Computed values

Q: What does r2SCAN+U give for triclinic MnVO5P [P-1] (absolute temperature 300 K)?
A: The lattice thermal conductivity (a) is 8.1 W/(m K), the lattice thermal conductivity (b) is 6.8 W/(m K) and the lattice thermal conductivity (c) is 5.8 W/(m K).

Task: estimate the r2SCAN result for monoclinic Cu8O7 [Cm] (absolute temperature 600 K).
Answer: lattice thermal conductivity (a) 3.6 W/(m K), lattice thermal conductivity (b) 5.5 W/(m K) and lattice thermal conductivity (c) 3.4 W/(m K)

Task: estimate the r2SCAN+rVV10 result for monoclinic rhodium bromide (RhBr3) [C2/m] (absolute temperature 300 K).
Answer: lattice thermal conductivity (a) 7.5 W/(m K), lattice thermal conductivity (b) 7.3 W/(m K) and lattice thermal conductivity (c) 1.8 W/(m K)

Q: What does r2SCAN+U give for rhombohedral Cr2MnZnO6 [R3] (absolute temperature 300 K)?
A: The lattice thermal conductivity (a) is 14 W/(m K), the lattice thermal conductivity (b) is 14 W/(m K) and the lattice thermal conductivity (c) is 13 W/(m K).

Q: What does r2SCAN give for AlB2-type tantalum diboride (absolute temperature 600 K) (remark: metallic, and in good metals electrons carry most of the heat; by r2SCAN, their part is 62 W/(m K) at 300 K; the lattice part leaves out scattering by electrons, so may be too high)?
A: The lattice thermal conductivity (a) is 21 W/(m K), the lattice thermal conductivity (b) is 21 W/(m K) and the lattice thermal conductivity (c) is 14 W/(m K).

Q: What does r2SCAN+rVV10 give for tetragonal In3AgSb2Te2 [P-4m2] (absolute temperature 600 K)?
A: The lattice thermal conductivity (a) is 1.2 W/(m K), the lattice thermal conductivity (b) is 1.2 W/(m K) and the lattice thermal conductivity (c) is 0.79 W/(m K).

Task: estimate the r2SCAN+rVV10 result for rhombohedral SnHfO3 [R-3] (absolute temperature 300 K).
Answer: lattice thermal conductivity 13 W/(m K), isotopically pure lattice thermal conductivity 13 W/(m K), lattice thermal conductivity in 100 nm grains 5.0 W/(m K), lattice thermal diffusivity 6.8 mm²/s, isochoric heat capacity 1.96 MJ/(m³ K) and heat capacity weighted anharmonic linewidth percent of frequency 1.8

Task: estimate the r2SCAN result for orthorhombic indium(II) sulfide (InS) [Pnnm] (absolute temperature 600 K).
Answer: lattice thermal conductivity (a) 1.6 W/(m K), lattice thermal conductivity (b) 3.1 W/(m K) and lattice thermal conductivity (c) 4.3 W/(m K)

Q: What does r2SCAN give for PrSc3(BO3)4 [C2/c] (at 600 K)?
A: The lattice thermal conductivity (a) is 2.0 W/(m K), the lattice thermal conductivity (b) is 2.4 W/(m K) and the lattice thermal conductivity (c) is 1.6 W/(m K).

Task: estimate the r2SCAN result for monoclinic gadolinium sesquioxide (absolute temperature 300 K).
Answer: lattice thermal conductivity 2.9 W/(m K), isotopically pure lattice thermal conductivity 2.9 W/(m K), lattice thermal conductivity in 100 nm grains 2.2 W/(m K), lattice thermal diffusivity 1.2 mm²/s, isochoric heat capacity 2.40 MJ/(m³ K) and heat capacity weighted anharmonic linewidth percent of frequency 5.0
In the lab, Gd2O3 (Ia-3) shows a thermal conductivity of 0.1 W/(cm K).

Q: What does r2SCAN give for trigonal Ag2ThP2 [P-3m1] (absolute temperature 300 K)?
A: The lattice thermal conductivity (a) is 3.1 W/(m K), the lattice thermal conductivity (b) is 3.1 W/(m K) and the lattice thermal conductivity (c) is 2.4 W/(m K).

Task: estimate the r2SCAN result for rhombohedral PtCdSr3O6 [R-3c] (absolute temperature 600 K).
Answer: lattice thermal conductivity (a) 2.0 W/(m K), lattice thermal conductivity (b) 2.0 W/(m K) and lattice thermal conductivity (c) 3.0 W/(m K)